Computed values

Crystal	Symmetry	Case	observed	Theory	Remark	Average electron effective mass [m₀]
rock-salt strontia	-	under 8 GPa pressure	SrO (Fm-3m) at ambient pressure: electron mass = 0.77 m_e (polaron, Hall mobility)	r²SCAN	-	0.49
Cs₂SrMnI₅Br	I4mm	-	-	r²SCAN	doubtful	1.54
Ba₃Se₂Te	P3̄m1	-	-	LDA	-	0.35
Ga₆N₅As	P31m	-	-	mBJ	-	0.21
dicalcium pyrophosphate	C2/m	-	-	HSE06	-	0.51
Li₂SiTe₃	Cc	-	-	GGA-PBEsol	-	1.12
ordered Ba₀.₅Ca₀.₅Se₀.₅S₀.₅	P1	-	-	r²SCAN	doubtful	0.43
ordered NI₀.₂₅Br₀.₇₅Cl	P1̄	-	-	HSE06+D3(BJ)	-	1.95
intermetallic NbPtIn	F4̄3m	-	-	SCAN	-	0.20
LaYTl₂Te₂S₂	P2/m	-	-	GGA-PBEsol	-	0.82
VIn₃O₄Cl₄	Fmm2	-	-	BEEF-vdW	doubtful	7.84
In₅AlP₄As₂	P3m1	-	-	r2SCAN+D4	-	0.07
ordered HfSe₁.₅S₀.₅	P3̄m1	-	-	MS0	-	0.47
ScZnPO	R3̄m	-	-	r²SCAN	-	1.04
Pb2Ge2S3Se	R-3m	-	-	r²SCAN	doubtful: the gap is so narrow that the bands may be inverted	0.12
ordered Na₁.₅Li₀.₅Se	P4̄m2	-	-	BEEF-vdW	-	0.26
Sr₂HfSe₄ (strontium hafnium selenide)	I4/mmm	-	-	GLLB-SC	-	0.25
potassium azide	R3̄m	-	-	r²SCAN	-	1.05
MgCd₂S₂Te	P3m1	-	-	GLLB-SC	-	0.18
TlHGeF₆	P1	-	-	GGA-PBEsol	-	0.82
ordered Cd₀.₆Zn₀.₄S₀.₂Se₀.₈	R3m	-	-	HISS	-	0.14
ordered Na₀.₅Li₀.₅MgI₃	Cm	-	-	GGA-PBEsol	-	0.29
Au₂MnGeS₄	I4̄	-	-	HISS	-	0.20
ordered Ba₀.₅Sr₀.₅Al₂S₂Se₂	C222	-	-	GGA-PBEsol	doubtful	0.41
ordered Bi₂PSe₁.₅S₀.₅	Cm	-	-	r²SCAN	-	0.22
Al₃P₂As	Imm2	-	-	LDA	doubtful	0.31
ordered Cs₀.₅Rb₀.₂₅K₀.₂₅F	P2/m	-	-	r²SCAN	-	0.45
ordered SnSe₁.₅S₀.₅	C2	-	-	GGA-PBEsol	-	0.19
Ba₂GaTaO₆ (barium gallium tantalum oxide)	Fm3̄m	-	-	MS1	doubtful	1.29
KLaPo2	P63/mmc	-	-	r²SCAN	-	0.60
RbK₂Cu₃AsP	R3m	-	-	LDA	-	0.31
CsKWO₂F₄	Cm	-	-	GGA-PBEsol	doubtful	6.23